First-principles data

| Formula | Case | Functional | Remark | Minimum O-Ni distance between adsorbate O and surface Ni [Å] |
|---|---|---|---|---|
| H2O2(ads) on clean Ni(111) | adsorbed without dissociation, 1.20/nm² | rev-vdW-DF2 | at best metastable, as a reacted form is lower in r2SCAN+rVV10 | 2.06 |